Simulation summary

Task: estimate the DD-PBE0 on HSE06 geometries result for Te on the O site (TeO) in monoclinic HfO<sub>2</sub> (charge -1, spin 1/2, on the O site with 3 Hf at a mean 2.08 Å, about C1 symmetry, nucleus: Hf with 7 O at 2.05 to 2.28 Å, 5.45 Å from the atom with the most spin) (remark: hardly checked against measurements for such a metal; the orbital term is left out, and may be large; the isotropic part lacks core polarization).
Answer: ¹⁷⁷Hf isotropic hyperfine parameter a<sub>iso</sub> 8.98 MHz and ¹⁷⁷Hf anisotropic hyperfine parameter b (A∥ = a + 2b) -0.25 MHz